{"formula": "ZnScInSnO6", "sg": "#146", "xc": "DFT (r2SCAN)", "calculated bandgap [eV]": 2.7}
{"formula": "SmCo2P2", "sg": "P4/nmm", "xc": "DFT (r2SCAN)", "remark": "4f levels left out", "calculated bandgap [eV]": 0.0}
{"formula": "TiCoGa5", "sg": "#123", "xc": "BEEF-vdW", "mass density [g cm⁻³]": 6.87, "Fermi-level density of states [per eV per atom]": 0.44}
{"formula": "CoNi12Ga2Sb", "sg": "#123", "xc": "DFT (r2SCAN)", "ΔH_f [eV/atom]": -0.1}
{"formula": "CaSc2HfTe6", "sg": "#162", "xc": "r2SCAN+rVV10", "average volume per atom [Å³/atom]": 31}
{"formula": "fergusonite LaNbO4", "sg": "C2/c", "case": "(010) surface", "xc": "DFT-PBEsol", "surface energy [J/m2]": 0.6}
{"formula": "ScZr2O4N", "sg": "#63", "xc": "hybrid DFT (HSE06)", "calculated bandgap [eV]": 4.7}
{"formula": "AgBi11In20O48", "sg": "#5", "xc": "r2SCANh", "remark": "the magnetic order is undecided", "magnetic moment [μ_B/atom]": 0.0}
{"formula": "α-quartz-type BPO4", "xc": "TASK", "calculated TASK band gap indirectness (E_dir − E_g) [eV]": 0.14}
{"formula": "ScTc4As2", "sg": "#136", "xc": "DFT (r2SCAN)", "average volume per atom [Å³/atom]": 16}
{"formula": "Nb5S2", "sg": "I4/mmm", "case": "(001) surface", "xc": "r2SCAN+rVV10", "workfunction [eV]": 4.2}
{"formula": "Pb2AlNbO6", "sg": "Fm-3m", "case": "(211) surface", "xc": "DFT (r2SCAN)", "surface energy [J/m2]": 0.9}